DFT results

With WC, we obtain for a (110)-oriented surface of HfN$_3$Ti$_2$ (space group I4/mmm, no. 139) (6.5 Å film) (remark: doubtful: it includes the strain energy of another functional's geometry) an E$_{surf}$ of 1.60 J/m^2.
With r2SCAN meta-GGA, we obtain for Pb$_3$S$_5$SeSn$_3$ (space group Cm, no. 8) an a-axis lattice constant of 14.48 Å, a b of 4.162 Å, a c lattice constant of 12.20 Å and a β angle of the conventional unit cell of 117.1 deg.